Computed values

VASP (PBEsol, Makov-Payne) run on threefold F beside Mg in HfO2 at Δμ(O) = −3 eV finished: first-electron thermal trap depth below the CBM = 0.000 eV, ionic relaxation energy for the first excess electron = 0.000 eV, E_bind = 1.02 eV